Simulation summary

## calcium gold fluoride CaAuF5 in P-1
DFT (r2SCAN) results
frequency of the lowest Γ-point optical mode (negative values denote imaginary frequencies): 62.12 1/cm
mean clamped-ion dielectric constant: 2.268
direction-averaged n(0): 1.506

## Sc-Ir-Ni-Zn compound Sc4IrNi2Zn in R-3m
MACE-MPA-0 (machine-learned potential) results
frequency of the lowest Γ-point optical mode (negative values denote imaginary frequencies): 82.15 1/cm

## Zr-Ru-Co-Al compound ZrRuCoAl in F-43m
DFT (r2SCAN) results
frequency of the lowest Γ-point optical mode (negative values denote imaginary frequencies): 224.6 1/cm

## Au-In-Sn compound Au8In3Sn in R3m
DFT (PBEsol) results
frequency of the lowest Γ-point optical mode (negative values denote imaginary frequencies): -56.10 1/cm

## La-Al-Cd compound La4Al3Cd in C2/m
PET-OMAD-S (machine-learned potential) results
frequency of the lowest Γ-point optical mode (negative values denote imaginary frequencies): 73.68 1/cm

## cesium manganese vanadium chloride CsMnVCl6 in P312
MACE-MPA-0 (machine-learned potential) results
frequency of the lowest Γ-point optical mode (negative values denote imaginary frequencies): 42.60 1/cm

## Mg-Ni compound MgNi2 in Pnma
EAM (force field) results
frequency of the lowest Γ-point optical mode (negative values denote imaginary frequencies): -46.61 1/cm

## Zr-Mn-Pt compound Zr2MnPt9 in P4/mmm
SevenNet-l3i5 (machine-learned potential) results
frequency of the lowest Γ-point optical mode (negative values denote imaginary frequencies): 53.67 1/cm

## hafnium iron copper phosphide Hf4FeCuP2 in Pm
PET-OMat-S (machine-learned potential) results
frequency of the lowest Γ-point optical mode (negative values denote imaginary frequencies): 93.47 1/cm

## AgZn5 in P4/mmm
PET-OMAD-S (machine-learned potential) results
frequency of the lowest Γ-point optical mode (negative values denote imaginary frequencies): 51.60 1/cm

## CuAu-ordered Ga2PAs in P-4m2
DFT (PBEsol) results
frequency of the lowest Γ-point optical mode (negative values denote imaginary frequencies): 85.31 1/cm

## MnAl2GeO6 in R3
MACE-MPA-0 (machine-learned potential) results
frequency of the lowest Γ-point optical mode (negative values denote imaginary frequencies): 157.4 1/cm

## Co-Pd-Ni compound CoPd4Ni8 in C2/m
MACE-MPA-0 (machine-learned potential) results
frequency of the lowest Γ-point optical mode (negative values denote imaginary frequencies): 73.81 1/cm

## Cu3NbSeTe3 in R3m
MACE-MPA-0+D3(BJ) (machine-learned potential) results
frequency of the lowest Γ-point optical mode (negative values denote imaginary frequencies): 55.04 1/cm

## Ca-Hg-Sn compound Ca4HgSn2 in R-3m
PET-OMat-S (machine-learned potential) results
frequency of the lowest Γ-point optical mode (negative values denote imaginary frequencies): 48.22 1/cm

## gold bismuth scandium selenide Au2BiScSe4 in Amm2
PET-OMAD-S (machine-learned potential) results
frequency of the lowest Γ-point optical mode (negative values denote imaginary frequencies): -39.85 1/cm

## Sr2AgCd in P21/m
PET-OMat-S (machine-learned potential) results
frequency of the lowest Γ-point optical mode (negative values denote imaginary frequencies): 44.90 1/cm

## Mn-Au-Ga compound MnAu2Ga in Fm-3m
MACE-MPA-0 (machine-learned potential) results
frequency of the lowest Γ-point optical mode (negative values denote imaginary frequencies): 76.05 1/cm

## Rb-K-Au-Bi compound Rb2KAu3Bi2 in R-3m
DFT (PBEsol) results
frequency of the lowest Γ-point optical mode (negative values denote imaginary frequencies): 14.81 1/cm

## Pd-Au-Ni-Sn compound Pd2AuNiSn4 in P-3m1
MACE-MPA-0 (machine-learned potential) results
frequency of the lowest Γ-point optical mode (negative values denote imaginary frequencies): 57.29 1/cm

## Co-Pd-Ni compound Co4PdNi in Amm2
EAM (force field) results
frequency of the lowest Γ-point optical mode (negative values denote imaginary frequencies): 84.69 1/cm

## Cs2O, sheet
CHGNet 0.3.0+D3(BJ) (machine-learned potential) results
frequency of the lowest Γ-point optical mode (negative values denote imaginary frequencies): 51.52 1/cm

## VBAsO in P4/nmm
MACE-MPA-0 (machine-learned potential) results
frequency of the lowest Γ-point optical mode (negative values denote imaginary frequencies): -128.1 1/cm

## Y3PdNiCuIn3 in P-6
SevenNet-0 (machine-learned potential) results
frequency of the lowest Γ-point optical mode (negative values denote imaginary frequencies): 56.55 1/cm